Calculated properties

| compound | space group | case | method | remark | result | experiment |
|---|---|---|---|---|---|---|
| CrSi2 | P4/mmm | - | rVV10 | not the ground state | D(E) averaged from about 0.2 eV below to about 0.2 eV above E_F 0.641 states/eV per atom; mean Fermi speed 3.045 10⁵ m/s; spin polarization ratio near the Fermi energy -23.26 %; G_VRH 80.33 GPa; Young's modulus (Voigt–Reuss–Hill average) 201.8 GPa; elastic modulus C11 196.8 GPa | CrSi2 (P6222): shear modulus = 147 GPa, Young's modulus = 347 GPa |
| CInNiRh2 | P4/mmm | - | PBEsol | - | D(E) averaged from about 0.2 eV below to about 0.2 eV above E_F 0.663 states/eV per atom; G_VRH 68.21 GPa; Young's modulus (Voigt–Reuss–Hill average) 186.3 GPa; elastic modulus C11 383.7 GPa; elastic modulus C12 172.0 GPa; elastic modulus C13 163.6 GPa | - |
| CoGaPtZn | F-43m | - | HSE03 | not the ground state | D(E) averaged from about 0.2 eV below to about 0.2 eV above E_F 0.278 states/eV per atom; spin polarization ratio near the Fermi energy -10.31 %; maximum spin magnetic moment on a single atom 1.848 μB | - |
| YVB4 | P6/mmm | - | r2SCAN | - | D(E) averaged from about 0.2 eV below to about 0.2 eV above E_F 0.203 states/eV per atom; direction-averaged ω_p 4.026 eV; unscreened plasma energy in the basal plane 4.509 eV; c-axis Drude plasma frequency 2.822 eV; orientationally averaged ρλ figure of merit 16.82 10⁻¹⁶ Ω m²; ρλ perpendicular to the c-axis 13.48 10⁻¹⁶ Ω m² | - |
| S2Te4Ti3 | P3m1 | - | LDA | - | D(E) averaged from about 0.2 eV below to about 0.2 eV above E_F 0.520 states/eV per atom | - |
| Cd4Co | I4/m | (001) biaxial strain, ε = +2.25% | HSEsol | - | D(E) averaged from about 0.2 eV below to about 0.2 eV above E_F 0.268 states/eV per atom; strain-induced change in total energy 5.115 meV/atom; average of the two in-plane principal stresses (tension taken as positive) 1.879 GPa | - |
| Ge2PtSr | R-3m | - | BEEF-vdW | - | D(E) averaged from about 0.2 eV below to about 0.2 eV above E_F 0.299 states/eV per atom; mean Fermi speed 7.051 10⁵ m/s | - |
| Cu3Pt2 | R-3m | (0001) biaxial strain, ε = +1.2% | r2SCAN+D3(BJ) | - | D(E) averaged from about 0.2 eV below to about 0.2 eV above E_F 0.363 states/eV per atom; strain-induced change in total energy 4.298 meV/atom; average of the two in-plane principal stresses (tension taken as positive) 4.257 GPa | - |
| IrPt5Ni3 | P31m | - | PBEsol+SOC | - | D(E) averaged from about 0.2 eV below to about 0.2 eV above E_F 1.679 states/eV per atom; maximum spin magnetic moment on a single atom 0.655 μB; largest single-atom μ_orb (magnitude) 0.048 μB | - |
| HfV2Mo3 | Cmmm | - | PBEsol | - | D(E) averaged from about 0.2 eV below to about 0.2 eV above E_F 1.028 states/eV per atom; G_VRH 54.38 GPa; Young's modulus (Voigt–Reuss–Hill average) 150.1 GPa; direction-averaged ω_p 6.869 eV; orientationally averaged ρλ figure of merit 6.089 10⁻¹⁶ Ω m²; Hill-averaged Poisson ratio 0.380 | - |
| AlSi2Y2 | Immm | +1% biaxial (001) strain at constant perpendicular cell length | SCAN+rVV10 | - | D(E) averaged from about 0.2 eV below to about 0.2 eV above E_F 0.463 states/eV per atom | - |
| Li3Tl | Fm-3m | - | r2SCAN | - | D(E) averaged from about 0.2 eV below to about 0.2 eV above E_F 0.364 states/eV per atom; mean Fermi speed 9.092 10⁵ m/s | - |
| Au4InSn | Cmmm | - | SOGGA | - | D(E) averaged from about 0.2 eV below to about 0.2 eV above E_F 0.327 states/eV per atom | - |
| AgNi2Zn | Fm-3m | external pressure of 16 GPa | HSE06 | - | D(E) averaged from about 0.2 eV below to about 0.2 eV above E_F 0.154 states/eV per atom | - |
| WAs2 | C2/m | +3% uniaxial strain along [010], other dimensions held | LDA | - | D(E) averaged from about 0.2 eV below to about 0.2 eV above E_F 0.438 states/eV per atom | - |
| InOSc3 | Pmmm | - | rev-vdW-DF2 | - | D(E) averaged from about 0.2 eV below to about 0.2 eV above E_F 0.596 states/eV per atom | - |